Formula; Symmetry; Case; Functional; Calculated band gap [eV]; measured
S (sulphur); C2/m, monoclinic; external pressure of 2 GPa; GW (G0W0@HSE06); 1.31; S (Fddd) at ambient pressure: band gap 2.65 eV (direct)